Compound; Space group; Functional; Remark; Enthalpy of formation [eV/atom]
Hf2OsSi2; No. 12; SOGGA; doubtful: it includes the strain energy of another functional's geometry; -0.89
Co4PdNi; No. 187; MS-B86bl; -; 0.02
MoP2 (molybdenum diphosphide); No. 12; hybrid DFT (HSE06); doubtful: it includes the strain energy of another functional's geometry; -0.57
CuInSn; F-43m; hybrid DFT (HSE06); -; -0.03
Hf8V; I4/mmm; MACE-MPA-0 (machine-learned potential); -; 0.17
Cs2MoOBr5; No. 107; BEEF-vdW; doubtful: it includes the strain energy of another functional's geometry; -1.56
Zn4S2SeTe; Ama2; hybrid DFT (HSE06); -; -0.79
Ca2YSbO6; Fm-3m; MACE-MPA-0 (machine-learned potential); -; -2.66